Calculated properties

tetragonal Cu₂ZnY₃ in P4/mmm, No. 123 by HSE12 -> mean atomic volume 22.0 Å³ per atom
orthorhombic TiAuAgCs₂S₄ in C222, No. 21, at 1 GPa by r2SCAN+SOC -> mean atomic volume 26.9 Å³ per atom